TeCrO6 (space group Pm, No. 6), isolated sheet, 1 layer; MACE-MPA-0+D3(BJ) (machine-learned potential); cleavage energy: 0.19 J m⁻²